amorphous InGaZnO_x (In/Ga/Zn molar ratio 2/3/1), 12 Zn atoms, defect-free, quenched sample 3
functional: r²SCAN
remark: not checked against measurements; a learned potential made the glass
initial-state ΔBE(Zn 1s), avg. of the 6 atoms bonded to 4 O vs. avg. of all Zn: -0.06 eV
initial-state ΔBE(Zn 1s), avg. of the 5 atoms bonded to 5 O vs. avg. of all Zn: -0.03 eV